According to PET-OMAD-S (machine-learned potential), In<sub>2</sub>GaBSb<sub>4</sub> in I-42m has a shear modulus (Hill average) of 25.52 GPa, a Young's modulus (Hill average) of 66.08 GPa, an elastic constant C11 of 73.62 GPa, an elastic constant C12 of 41.48 GPa, an elastic constant C13 of 42.80 GPa and an elastic constant C33 of 82.49 GPa.

At the PET-OMat-S (machine-learned potential) level, Hf2Co4MgZn in Amm2 shows a shear modulus (Hill average) of 63.84 GPa, a Young's modulus (Hill average) of 166.8 GPa, a Poisson's ratio (Hill average) of 0.307, a longitudinal speed of sound in a polycrystal of 4.758 km/s, a transverse speed of sound in a polycrystal of 2.512 km/s and an elastic Debye temperature of 346.9 K.

At the Stillinger-Weber (force field) level, Zn<sub>2</sub>HgS<sub>2</sub>Te in Imm2 shows a shear modulus (Hill average) of 27.17 GPa, a Young's modulus (Hill average) of 73.08 GPa, a Poisson's ratio (Hill average) of 0.345, a longitudinal speed of sound in a polycrystal of 4.374 km/s, a transverse speed of sound in a polycrystal of 2.129 km/s and an elastic Debye temperature of 246.4 K.

According to rVV10, C20H12N4S4 in C2/c (remark: doubtful: the cell isn't fully relaxed) has a shear modulus (Hill average) of 5.24 GPa, a Young's modulus (Hill average) of 13.71 GPa and a Poisson's ratio (Hill average) of 0.310.

At the SevenNet-l3i5 (machine-learned potential) level, FePd4In5 in P4/mmm shows a shear modulus (Hill average) of 10.56 GPa, a Young's modulus (Hill average) of 30.72 GPa, an elastic constant C11 of 116.3 GPa, an elastic constant C12 of 114.8 GPa, an elastic constant C13 of 111.0 GPa and an elastic constant C33 of 115.3 GPa.

According to BEEF-vdW, Cs<sub>2</sub>CuAuC<sub>4</sub> in P4/mmm has a shear modulus (Hill average) of 12.30 GPa, a Young's modulus (Hill average) of 31.89 GPa, an elastic constant C11 of 21.91 GPa, an elastic constant C12 of 11.38 GPa and an elastic constant C13 of 0.59 GPa.

At the PET-OMAD-S (machine-learned potential) level, TlTe2 in C2/m shows a shear modulus (Hill average) of 7.07 GPa, a Young's modulus (Hill average) of 18.60 GPa, a Poisson's ratio (Hill average) of 0.315, a longitudinal speed of sound in a polycrystal of 1.849 km/s, a transverse speed of sound in a polycrystal of 0.962 km/s and an elastic Debye temperature of 99.63 K.

At the PET-OMat-S (machine-learned potential) level, WGa<sub>12</sub> in Im-3 shows a shear modulus (Hill average) of 24.38 GPa, a Young's modulus (Hill average) of 63.12 GPa, an elastic constant C11 of 77.40 GPa, an elastic constant C12 of 37.97 GPa, an elastic constant C44 of 28.11 GPa and a Poisson's ratio (Hill average) of 0.294.

At the MACE-MPA-0 (machine-learned potential) level, SiTe<sub>3</sub> in P4/mmm shows a shear modulus (Hill average) of 15.06 GPa, a Young's modulus (Hill average) of 39.83 GPa, an elastic constant C11 of 58.62 GPa, an elastic constant C12 of 45.39 GPa, an elastic constant C13 of 9.10 GPa and an elastic constant C33 of 92.53 GPa.

At the PET-OMat-S (machine-learned potential) level, Al<sub>7</sub>P<sub>2</sub>BiSb<sub>4</sub> in R3m shows a shear modulus (Hill average) of 29.05 GPa, a Young's modulus (Hill average) of 73.57 GPa, an elastic constant C11 of 94.19 GPa, an elastic constant C12 of 33.06 GPa, an elastic constant C13 of 27.35 GPa and an elastic constant C33 of 108.3 GPa.

According to MEAM (force field), MnCoNi<sub>6</sub> in Pmm2 has a shear modulus (Hill average) of 82.92 GPa, a Young's modulus (Hill average) of 216.7 GPa, a Poisson's ratio (Hill average) of 0.307, a longitudinal speed of sound in a polycrystal of 5.862 km/s, a transverse speed of sound in a polycrystal of 3.095 km/s and an elastic Debye temperature of 460.8 K.

According to PET-OMat-S (machine-learned potential), Ca4NiPd3Zn2 in C2 has a shear modulus (Hill average) of 24.88 GPa, a Young's modulus (Hill average) of 65.32 GPa, a Poisson's ratio (Hill average) of 0.312, a longitudinal speed of sound in a polycrystal of 4.175 km/s, a transverse speed of sound in a polycrystal of 2.181 km/s and an elastic Debye temperature of 262.3 K.

At the vdW-DF-cx level, cinnabar (HgS) in P3<sub>2</sub>21 shows a shear modulus (Hill average) of 21.55 GPa, a Young's modulus (Hill average) of 56.81 GPa, an elastic constant C33 of 84.42 GPa and an elastic constant C44 of 27.62 GPa. Experiment gives it a C33 of 48.6 GPa (α (cinnabar)) and a C44 of 21.4 GPa (α (cinnabar), single crystal, constant electric field).

According to PET-MAD-S 1.6 (machine-learned potential), ordered In0.2Ga0.2Al0.6Sb in R3m (R3m order with 21% unlike pairs) has a shear modulus (Hill average) of 25.03 GPa, a Young's modulus (Hill average) of 64.05 GPa, an elastic constant C11 of 86.30 GPa, an elastic constant C12 of 31.46 GPa, an elastic constant C13 of 26.23 GPa and an elastic constant C33 of 94.95 GPa.

At the PET-OMat-S (machine-learned potential) level, PdGe<sub>2</sub> in Cmce shows a shear modulus (Hill average) of 21.99 GPa, a Young's modulus (Hill average) of 61.66 GPa, a Poisson's ratio (Hill average) of 0.402, a longitudinal speed of sound in a polycrystal of 4.158 km/s, a transverse speed of sound in a polycrystal of 1.683 km/s and an elastic Debye temperature of 216.7 K.

At the PET-MAD-S 1.6 (machine-learned potential) level, Ba2Cu2PAs in P-6m2 shows a shear modulus (Hill average) of 36.11 GPa, a Young's modulus (Hill average) of 89.45 GPa, an elastic constant C11 of 110.4 GPa, an elastic constant C12 of 29.77 GPa, an elastic constant C13 of 35.54 GPa and an elastic constant C33 of 91.76 GPa.

At the MACE-MPA-0 (machine-learned potential) level, SrTaAsO<sub>6</sub> in P312 shows a shear modulus (Hill average) of 45.09 GPa, a Young's modulus (Hill average) of 116.6 GPa, an elastic constant C11 of 223.8 GPa, an elastic constant C12 of 104.6 GPa, an elastic constant C13 of 41.06 GPa and an elastic constant C33 of 108.0 GPa.

According to SevenNet-0 (machine-learned potential), Mo<sub>6</sub>NiGa in Pm-3 has a shear modulus (Hill average) of 93.41 GPa, a Young's modulus (Hill average) of 249.4 GPa, an elastic constant C11 of 455.2 GPa, an elastic constant C12 of 150.6 GPa, an elastic constant C44 of 66.60 GPa and a Poisson's ratio (Hill average) of 0.335.

At the PET-OMat-S (machine-learned potential) level, K<sub>2</sub>NiH<sub>4</sub> in I4/mmm (lattice parameters set to Rb<sub>2</sub>NiH<sub>4</sub> values) shows a shear modulus (Hill average) of 5.52 GPa, a Young's modulus (Hill average) of 13.61 GPa, an elastic constant C11 of 18.09 GPa, an elastic constant C12 of 5.83 GPa, an elastic constant C13 of 0.96 GPa and an elastic constant C33 of 24.92 GPa.

According to MACE-MPA-0 (machine-learned potential), ordered Mg<sub>0.25</sub>Zn<sub>0.75</sub>Ni in P4/mmm has a shear modulus (Hill average) of 49.81 GPa, a Young's modulus (Hill average) of 132.1 GPa, an elastic constant C11 of 185.9 GPa, an elastic constant C12 of 73.60 GPa, an elastic constant C13 of 118.7 GPa and an elastic constant C33 of 141.3 GPa.

At the MACE-MPA-0 (machine-learned potential) level, Ta4CoCu3Al4 in Amm2 shows a shear modulus (Hill average) of 89.65 GPa, a Young's modulus (Hill average) of 231.7 GPa, a Poisson's ratio (Hill average) of 0.292, a longitudinal speed of sound in a polycrystal of 5.424 km/s, a transverse speed of sound in a polycrystal of 2.938 km/s and an elastic Debye temperature of 401.1 K.

At the MACE-MPA-0 (machine-learned potential) level, HfTaAl in P63/mmc (on the lattice of HfZrAl) shows a shear modulus (Hill average) of 33.26 GPa, a Young's modulus (Hill average) of 87.80 GPa, an elastic constant C11 of 132.4 GPa, an elastic constant C12 of 91.55 GPa, an elastic constant C13 of 21.40 GPa and an elastic constant C33 of 197.5 GPa.

According to PET-OMat-S (machine-learned potential), Ag<sub>5</sub>Zn<sub>3</sub> in Amm2 has a shear modulus (Hill average) of 19.89 GPa, a Young's modulus (Hill average) of 55.40 GPa, a Poisson's ratio (Hill average) of 0.393, a longitudinal speed of sound in a polycrystal of 3.505 km/s, a transverse speed of sound in a polycrystal of 1.474 km/s and an elastic Debye temperature of 194.2 K.

At the CHGNet 0.3.0 (machine-learned potential) level, Hf in Im-3m (remark: doubtful: the cell is unstable against strain in DFT) shows a shear modulus (Hill average) of 19.31 GPa, a Young's modulus (Hill average) of 54.73 GPa, an elastic constant C11 of 121.6 GPa, an elastic constant C12 of 103.5 GPa, an elastic constant C44 of 31.87 GPa and a Poisson's ratio (Hill average) of 0.417. In the lab, Hf (P63/mmc) shows a shear modulus of 55.8 GPa (polycrystal average from elastic constants) and a Poisson's ratio of 0.3 (97.0 wt% Hf, 2.8 wt% Zr). In the lab, Hf (hcp, P63/mmc) shows a Young's modulus of 137.88 GPa.

According to r2SCAN meta-GGA, ordered HgSe<sub>0.125</sub>Te<sub>0.875</sub> in Pmm2 has a shear modulus (Hill average) of 13.35 GPa, a Young's modulus (Hill average) of 36.13 GPa, a Poisson's ratio (Hill average) of 0.353, a longitudinal speed of sound in a polycrystal of 2.764 km/s, a transverse speed of sound in a polycrystal of 1.317 km/s and an elastic Debye temperature of 135.2 K.

According to MACE-MPA-0 (machine-learned potential), Pb<sub>3</sub>HgSSe<sub>3</sub> in Cm has a shear modulus (Hill average) of 12.99 GPa, a Young's modulus (Hill average) of 32.64 GPa, a Poisson's ratio (Hill average) of 0.256, a longitudinal speed of sound in a polycrystal of 2.318 km/s, a transverse speed of sound in a polycrystal of 1.327 km/s and an elastic Debye temperature of 140.2 K.

At the PET-OMAD-S (machine-learned potential) level, AuSnSb in P-43m shows a shear modulus (Hill average) of 3.45 GPa, a Young's modulus (Hill average) of 10.21 GPa, an elastic constant C11 of 97.55 GPa, an elastic constant C12 of 71.70 GPa, an elastic constant C44 of 0.79 GPa and a Poisson's ratio (Hill average) of 0.479.

At the MACE-MPA-0 (machine-learned potential) level, ordered CdSe<sub>0.8</sub>Te<sub>0.2</sub> in I4/mmm shows a shear modulus (Hill average) of 22.89 GPa, a Young's modulus (Hill average) of 59.50 GPa, an elastic constant C11 of 79.28 GPa, an elastic constant C12 of 36.30 GPa, an elastic constant C13 of 32.45 GPa and an elastic constant C33 of 84.04 GPa.

At the DFT (PBEsol) level, Pt<sub>7</sub>Ag in Fm-3m shows a shear modulus (Hill average) of 81.40 GPa, a Young's modulus (Hill average) of 221.6 GPa, an elastic constant C11 of 343.9 GPa, an elastic constant C12 of 227.1 GPa, an elastic constant C44 of 101.7 GPa and a Poisson's ratio (Hill average) of 0.361.

At the EAM (force field) level, Ag2CuAl5 in Cmmm shows a shear modulus (Hill average) of 33.26 GPa, a Young's modulus (Hill average) of 90.10 GPa, a Poisson's ratio (Hill average) of 0.354, a longitudinal speed of sound in a polycrystal of 5.268 km/s, a transverse speed of sound in a polycrystal of 2.501 km/s and an elastic Debye temperature of 331.3 K.

According to PET-OMAD-S (machine-learned potential), TiNb2TaSi4 in Pmm2 has a shear modulus (Hill average) of 70.41 GPa, a Young's modulus (Hill average) of 184.6 GPa, a Poisson's ratio (Hill average) of 0.311, a longitudinal speed of sound in a polycrystal of 6.007 km/s, a transverse speed of sound in a polycrystal of 3.147 km/s and an elastic Debye temperature of 421.4 K.

According to SevenNet-l3i5 (machine-learned potential), Sr<sub>2</sub>RhZn in Amm2 has a shear modulus (Hill average) of 14.03 GPa, a Young's modulus (Hill average) of 37.51 GPa, an energy relative to the R3m structure of 138.4 meV/atom, a Poisson's ratio (Hill average) of 0.336, a longitudinal speed of sound in a polycrystal of 3.339 km/s and a transverse speed of sound in a polycrystal of 1.659 km/s.